Simulation summary

Within r²SCAN, KLi2F3 in Immm, no. 71 ((010)-plane biaxial strain: -1.6%) is found to have a minimum optical phonon frequency ω_min at the Γ point (imaginary modes negative) of 129.9 cm^-1.